DFT results

1. amorphous In-Ga-Zn-O (In:Ga:Zn = 2:3:1), Ga atom (bonded to 4 O at 1.83 to 1.86 Å) (the higher in coupling of 2 such), defect-free quenched configuration #5: LAK on r2SCAN geometries (remark: such values missed their lab check; a learned potential made the glass) C_Q (e²qQ/h) of ⁷¹Ga -9.0 MHz
2. otherwise uncovered (110) surface of GaAs, reaction SH* → S* + H* (decomposition of an adsorbed fragment; the group's H moves to a surface As atom that is bonded to its site) at two bonded surface atoms (Ga-SH and As-H), 1.35 nm² surface cell: rev-vdW-DF2//r2SCAN+rVV10 (remark: not checked against measurements) energy of reaction 1.15 eV, ΔE to the best-site product found 0.64 eV
3. dissociation of adsorbed CHCCHCHO into adsorbed CHCHCCH and O on Pt(111): rev-vdW-DF2 (remark: not checked against measurements) reaction energy at infinite separation of the adsorbed species 0.45 eV
4. gas-phase protolytic ligand exchange between SnCl4 and CH3C(O)OH forming Sn(CH3C(O)O)Cl3 and HCl: ωB97X-D3(BJ) R_Sn–Cl (reacting bond in reactant 1) 2.28 angstrom, Mayer bond order of the reacting Sn-Cl bond in the first reactant 1.04, atomic charge of Sn in the first reactant from Hirshfeld population analysis 0.56 e, reacting H-O bond distance in reactant 2 0.97 angstrom, Mayer bond order of the reacting H-O bond in the second reactant 0.95
5. CH3O on acac-precovered Rh(111) (1.3 acac/nm²), 1.57 nm² cell, acac: acetylacetonate: rev-vdW-DF2 q_Bader(ads) -0.42 e, ΔΦ (after minus before adsorption) -0.21 eV, top harmonic vibrational frequency of the adsorbed species 3008 cm^-1
6. a-SiO2 (4.1 OH/nm²), adsorbed product of the step O-H* + O-Sb(NMe2)2* → (O)2Sb(NMe2)* + HNMe2 (earlier: Sb(NMe2)3 binds at O-H and loses NMe2 as HNMe2), θ = 0.69 nm⁻²: r2SCAN on r2SCAN+rVV10 geometries (remark: one small patch, and a learned potential made the glass; the surface is metastable, as it has a lower form; the product may have lower forms) ΔE_vac relative to the adsorbate-free surface -0.31 eV
7. a Si dangling bond (backed by two O and one Si) near the interface of SiO2 on Si(001) (model 2), 0.9 Å into the amorphous SiO2 from interface 1, total charge +1, reaction: Si-F → bare Si + F in a nearby bond: HISS (remark: one path at one site in one model; the bonds that change differ from those named; not checked against measurements) final-state energy relative to the neutral passivated site and a hole at the Si valence-band maximum 0.59 eV
8. an α-In2Se3-type monolayer of Al2Se2Te (Se-Al-Te-Al-Se from the bottom), in a form that is polar, but stacked as AbBaC, on the polar form's lattice: r²SCAN (remark: not checked against measurements) ΔE_tot w.r.t. the polar polymorph -15.12 meV per 5-atom cell
9. baddeleyite (O2Zr), nearest-neighbor N_O–Ca_Zr pair, charge +2, spin 1/2, on the O site with 3 Zr at a mean 2.09 Å, about C1 symmetry, nucleus: O with 1 N at 1.33 Å, 2 Zr at 2.22 to 2.49 Å and 1 Ca at 2.30 Å, 1.33 Å from the atom with the most spin: HSE06 ¹⁷O A-tensor eigenvalue of smallest magnitude 12.4 MHz, oxygen-17 hyperfine interaction tensor eigenvalue with the middle absolute value 15.1 MHz, largest-magnitude principal value of the ¹⁷O hyperfine tensor -84.6 MHz, A_iso^core(¹⁷O) 25.1 MHz
10. aminated monoclinic HfO2(001) with 3.8 × 10¹⁴ cm⁻² bridging NH2 and 3.8 × 10¹⁴ cm⁻² bridging OH, N atom (bonded to 2 H and N; accepting an H bond from N, donating an H bond to O) of intact adsorbed N2H4, θ = 0.95 nm⁻²: HSE06 ΔSCF on r2SCAN+rVV10 geometries (remark: its lab check passed, but had no case like this; the surface is metastable, as it has a lower form) N 1s core-level binding energy (CLBE, from the surface's pre-adsorption vacuum level, aligned to one measured peak) 405.10 eV
11. Ge at the Σ11 (332) symmetric tilt grain boundary about [1-10] in bcc Mo, lowest-energy site, one solute atom per 0.93 nm²: r²SCAN distance between the germanium solute and its closest molybdenum neighbor 2.53 angstrom, net Bader charge of the Ge solute -0.71 e, Voronoi volume VV of solute Ge 15.7 Å³
12. sapphire (Al2O3), nearest-neighbor N_O–Ca_Al pair, charge +1, spin 1/2, about C1 symmetry, nucleus: Al with 6 O at 1.80 to 2.03 Å, 3.47 Å from the atom with the most spin: DD-PBE0 on HSE06 geometries (remark: this charge is never the stable one; the isotropic part lacks core polarization) ²⁷Al isotropic hyperfine coupling constant -5.33 MHz, ²⁷Al anisotropic hyperfine constant b (A∥ = a + 2b) 1.14 MHz
13. bare Al(111) slab, Cl atom (bonded to Al of the surface; one of 2 alike) of reacted Cl2 (split into 2 × Cl (on Al)), θ = 0.91 nm⁻²: PBEsol ΔSCF on r2SCAN+rVV10 geometries (remark: not checked against measurements; other products may be lower) Cl 2p3/2 XPS BE shift (ref. Cl bonded to Cl in Cl2 gas, adsorbate-free surface WF added) -5.67 eV
14. a-In-W-Zn-O (In:W:Zn = 3:1:2) containing an H_i defect, sample-averaged value: DD-PBE0 (remark: a learned potential made the glass; the activation energy is too high, to judge by measurements on In-Ga-Zn oxides) long-range migration barrier from the lowest-energy site, charge state +1 1.28 eV
15. C (Fd-3m), Pt_C, charge -2, spin 1, about C3v symmetry, nucleus: C with 4 C at 1.52 to 1.55 Å, 3.94 Å from the atom with the most spin, mean of 6 alike: r2SCAN on HSE06 geometries (remark: the ground state is unsure) N↑ − N↓ in the atom's Voronoi cell 0.030 electrons
16. ZrCp(NMe2)3 adsorbed on bare bixbyite Y2O3(111), non-dissociative adsorption, θ = 0.52 nm⁻²: r2SCAN+rVV10 total Bader charge summed over the adsorbate atoms, net of nuclear charge -0.19 e, vacuum level shift upon adsorption -0.15 eV
17. diamond cubic Si (Fd-3m), Ga on Si's site next to interstitial Mn, charge 0, spin 2, about Cs symmetry, nucleus: Mn with 9 Si at 2.45 to 2.80 Å and 1 Ga at 2.49 Å, part of the defect and with the most spin: HSE06 N↑ − N↓ in the atom's Voronoi cell 3.889 electrons, integrated s spin density inside the atomic PAW sphere 0.025 electrons, p-orbital spin population in the atom's PAW sphere 0.026 electrons, integrated d spin density inside the atomic PAW sphere 3.741 electrons
18. acid dissociation [Pt(C2H3O2)(H2O)3]⁺ ⇌ [Pt(C2H3O2)(OH)(H2O)2] + H⁺ in water, ligand, in any protonation state: acetate: PBE0-D3(BJ)/SMD//B3LYP-D4 with no outer waters and a literature proton hydration energy (remark: the same calculation in ωB97M-V/SMD missed its lab check; the method's mean absolute error on like measurements is 4.1 log units) −log Ka at 25 °C 3.3
19. Zn0.67Mg0.33O with 4.17% cation-site Ce doping compensated by 4.17% cation-site vacancies in the layered-hexagonal (h-BN-type) phase, layers held planar, cell and ions relaxed to zero stress, single Zn28Mg16Ce2O48 SQS cell: HSE06 on r2SCAN+rVV10 geometries (remark: this method missed its lab check) calculated band gap (counting any defect levels) 3.14 eV
20. the gas-phase protolysis Ga(CH3)2(OH) + H2O → Ga(CH3)(OH)2 + CH4: transition-state theory with Eckart tunneling on ωB97M-V//ωB97X-D3(BJ) (remark: this method missed its lab check on rates) log10 of the reaction efficiency k/k_coll at 100 °C in the high-pressure limit -12.1, log10 of the reaction efficiency k/k_coll at 200 °C in the high-pressure limit -10.6, log10 of the reaction efficiency k/k_coll at 300 °C in the high-pressure limit -9.5, log10 of the reaction efficiency k/k_coll at 400 °C in the high-pressure limit -8.7
21. clean NiSi(010) (Pnma setting, b the shortest axis), C atom (bonded to 3 H and C; one of 2 alike) of intact adsorbed SiH3(NEt2), θ = 0.89 nm⁻²: r2SCAN+rVV10 (remark: the thin slab distorts; the surface is metastable, as it has a lower form) shortest C–H bond 1.09 angstrom, maximum bond distance r_max(C–H) 1.10 angstrom, C-C bond distance 1.51 angstrom, height above the topmost non-hydrogen atom of the adsorbate-free surface 3.0 angstrom
22. aqueous cleavage of the Hf-O bond in Hf(OH)3-OY(OH)2(H2O) (cluster model of doped or mixed HfO2) by HF2⁻, with 3 extra explicit water molecules and 1 M etchant, route where the new group first attaches to the metal: ωB97M-V/C-PCM//B3LYP-D4 (remark: this method missed its lab check; includes the metal's uptake of water; the metal may hold too few waters; forms with a further bridge, which can be much lower, were left out) ΔG‡(TS2) with respect to the separated reactants for Hf–F bond formation at 25 °C -160.5 kJ mol⁻¹, Gibbs energy of the 2nd intermediate with respect to the infinitely separated reactants at 25 °C (bond retained, new group other than water coordinated to the metal) -245.1 kJ mol⁻¹, G(TS3, Hf-O breaking) − ΣG(isolated reactants) at 25 °C -174.3 kJ mol⁻¹
23. ZnF2(110) + 1 ZnF2 unit, reaction Zn(OCH3)* + F* → ZnF(OCH3)(g) at the added Zn atom (originally bonded to 5 F), 1.65 nm² surface cell: ωB97M-V//r2SCAN+rVV10 (remark: not checked against measurements) E_des of the etch product 2.71 eV
24. near-interfacial V_O defect with one Cl atom added, a-ZrO2 on a-Al2O3, distance from interface 1 into the amorphous Al2O3: 0.1 Å: HISS (remark: one site in one model; includes a wider rearrangement of the stack; a lower structure may be missing; not checked against measurements) reaction energy for defect passivation using Cl2 molecules as source or sink of atoms, Fermi level at the middle of the amorphous ZrO2 band gap (exothermic negative) -0.80 eV, passivation reaction energy at the midgap Fermi level of amorphous ZrO2, HCl consumed and 1/2 H2 formed (negative if exothermic) 0.22 eV